DFT results

With B2GP-PLYP-D3(BJ)//ωB97X-D3(BJ), we obtain for the gas-phase dissociation Cr(CO)4(NCMe) → Cr(CO)4 + MeCN (NCMe: acetonitrile) (remark: not checked against measurements) a bond dissociation energy at 0 K of 1.65 eV.